First-principles data

At the r2SCAN level, TaNb14Mo [P4/mmm] shows a states at Fermi level with spin-orbit coupling of 1.32 per eV per atom.

At the r2SCAN level, Co4AuGa5 [P4/mmm, No. 123] shows a states at Fermi level with spin-orbit coupling of 0.31 per eV per atom.

At the r2SCAN level, Sc2Pt4GaSn [Amm2, No. 38] shows a states at Fermi level with spin-orbit coupling of 0.31 per eV per atom.

At the r2SCAN level, Sr2NiPtIn4 [Amm2] shows a states at Fermi level with spin-orbit coupling of 0.43 per eV per atom.

At the r2SCAN level, Ag2Au6Sn [C2/m, No. 12] shows a states at Fermi level with spin-orbit coupling of 0.29 per eV per atom.

According to r2SCAN, TiWCo4 [F-43m, No. 216] has a states at Fermi level with spin-orbit coupling of 0.55 per eV per atom and a cohesive energy with spin-orbit coupling of 5.15 eV/atom.

At the r2SCAN level, AmS2 [P21/c] shows a states at Fermi level with spin-orbit coupling of 1.04 per eV per atom.

According to r2SCAN, Hf6Ga2As [P-62m] has a states at Fermi level with spin-orbit coupling of 0.58 per eV per atom.